With r2SCAN+rVV10, we obtain for Cs3Ca2PaSe6 (C2/m) an atomic volume of 32.8 Å³ per atom.
With r²SCAN, we obtain for Co13Ni2 (P-1, triclinic) an elastic stiffness constant C24 of 0.0 GPa, an elastic stiffness constant C25 of -2.0 GPa, an elastic stiffness constant C26 of -23.4 GPa, an elastic stiffness constant C34 of -0.5 GPa, an elastic stiffness constant C35 of 0.2 GPa and an elastic stiffness constant C36 of -46.1 GPa.
With r2SCAN shifted to the HSE06 gap + spin-orbit coupling, we obtain for Bi5Ga3Cl12 (R-3c, rhombohedral) an index of refraction at 589 nm for light polarized perpendicular to the c-axis of 2.47 and an index of refraction for c-polarized light (589 nm) of 2.74.
Calculations on Zr4Rh7Ge6 (Im-3m, cubic) with r²SCAN yield a bulk elastic modulus of 188 GPa.
With r²SCAN, we obtain for Ca2InGa (Fm-3m, cubic) a L* value of 83, a CIE a* of 9, a b* of 8 and a CIELAB chroma C* of 12.
Calculations on BaSr2SbN (P4/mmm, tetragonal) with r2SCAN+rVV10 yield an average Bader charge of Ba of 1.23 e, an average Bader charge of Sr of 1.38 e, an average Bader charge of Sb of -2.01 e and an average Bader charge of N of -1.98 e.
Calculations on LaMnSe3 (Pnma, orthorhombic) with HSE06 yield a calculated energy gap of 0.00 eV.
With r2SCAN+rVV10, we obtain for K2PdSb2 (Cmcm) a m_e*[100] of 0.22 m0, an electron m* (∥ c) of 1.7 m0 and an effective mass of electrons along the crystallographic b axis of 3.8 m0.
Calculations on BaAu2ZnAl (I-4m2) with r²SCAN yield an ε″ (interband, 0.5 eV) of 53, an ε″ (interband, 0.75 eV) of 27, an ε″ (interband, 1 eV) of 25, an ε″ (interband, 1.25 eV) of 23, an ε″ (interband, 1.5 eV) of 26 and an ε″ (interband, 2 eV) of 19.
With r²SCAN, we obtain for Ta3Fe8In (P3m1) an on-site magnetic moment m_In of -0.06 μB.
With r2SCAN+rVV10, we obtain for Cs5Pb2S4 (C2/m, monoclinic) a plasma frequency ω_p of 1.44 eV, a Fermi-surface rms average of v_F of 6.88 ×10⁵ m/s, a λ × ρ_0 of 163 ×10⁻¹⁶ Ω m², a smallest principal plasma frequency of 0.08 eV, a largest principal value of ω_p of 2.49 eV and a resistivity scaling figure of merit ρλ for the best axis of 54.6 ×10⁻¹⁶ Ω m².
With r²SCAN, we obtain for Cu2Au2Zn (C2/m) an elastic stiffness constant C46 of -11.0 GPa.